First-principles data

With HSE06 ΔSCF on r²SCAN+rVV10 geometries, we obtain for amorphous Al2O3 with 7.2 OH per nm² (remark: one small patch, and a learned potential made the glass; the surface is metastable, as it has a lower form; its calibration, in a metal, may not carry over) an Al 2p3/2 core-electron binding energy (CEBE) in the slab interior at ~5 Å depth, referred to vacuum and anchored to one measured line of 79.16 eV.